DFT results

* hcp Zn: vdW-DF2 resistivity times mean free path, ρλ (in the basal plane) 9.012 10⁻¹⁶ Ω m², resistivity times mean free path, ρλ (along c) 8.127 10⁻¹⁶ Ω m²
* NaCl-type HfC, -2.4% biaxial strain in the (001) plane, other dimensions held: PBE density of states within about 0.2 eV of the Fermi level 0.140 states/eV per atom, energy relative to the unstrained cell 29.85 meV/atom, mean in-plane stress, positive in tension -16.98 GPa
* TaWC in P3m1: SevenNet-l3i5 (machine-learned potential) (remark: without LO-TO splitting) top optical phonon 520 cm-1
* InGaAs2 in P4/mmm: r2SCAN density 6.332 g/cm³, mean distance to the nearest neighbour 2.791 Å, lattice constant a 3.592 Å, lattice constant c 6.798 Å, mean distance from the As site to its 9 nearest neighbours 3.015 Å
* monoclinic ordered Na0.5Li0.5VO3 in C2/c, -1% biaxial strain in the (001) plane: PBE calculated band gap 3.11 eV
* tetragonal B2NAs in P-4m2, -1.5% uniaxial strain along [001], other dimensions held: PBE energy relative to the unstrained cell 3.059 meV/atom, uniaxial stress, positive in tension -6.592 GPa
* monoclinic PdPTe in Cm, -2% uniaxial strain along [100]: LDA density of states within about 0.2 eV of the Fermi level 0.445 states/eV per atom, mean Fermi velocity 7.422 10⁵ m/s, energy relative to the unstrained cell 1.304 meV/atom, uniaxial stress, positive in tension -0.926 GPa
* tetragonal IrRhAl2 in P4/mmm: PET-OMat-S (machine-learned potential) energy of formation -1.02 eV/atom
* Zn3SeTe2 in Imm2: r2SCAN mean electron mass 0.12 m_e
* tetragonal Sr2TiNbO6 in I4/m, -1.5% biaxial strain in the (001) plane: r2SCAN+rVV10 density of states within about 0.2 eV of the Fermi level 0.215 states/eV per atom
* hexagonal K5NaSe3 in P-62m: r2SCAN volume 36.4 Å³/atom
* α-SnO, +1.5% biaxial strain in the (001) plane: PBE+D3(BJ) lattice constant a 3.895 Å, lattice constant c 4.697 Å, density 6.277 g/cm³, mean distance to the nearest neighbour 2.258 Å, shortest distance from O to its first shell of neighbours 2.258 Å, longest distance from O to its first shell of neighbours 2.258 Å; vs expt.: unstrained SnO (litharge type (B10), P4/nmm): a = 3.796 Å; unstrained SnO (tetragonal, P4/nmm): density = 6.446 g/cm³